{"compound": "MoSSe bilayer in the midpoint stacking of AbA BcB and AbA CaC, layers Se-Mo-S (lower) and S-Mo-Se (upper) counted from the bottom", "system": "anion sites in capitals, lowest plane first, at a biaxial strain of +4%", "method": "optB86b-vdW", "remark": "not checked against measurements; sensitive to the choice of valence shells", "ΔE_tot w.r.t. AbA BcB stacking [meV per unit cell]": 19.11, "interlayer separation measured between the facing planes of atoms [Å]": 3.053}